DFT results

rev-vdW-DF2 run on HNMe2 + clean RuO2(110) adsorption system, coverage 0.85 per nm², intact finished: shortest N_ads–Ru_surf bond distance = 2.17 angstrom
rev-vdW-DF2 run on N adatom on Ru(0001) precovered with 2.0 CH2CHCHCH2 per nm², 1.02 nm² cell finished: smallest bond length between N of the adsorbate and Ru of the surface = 1.92 angstrom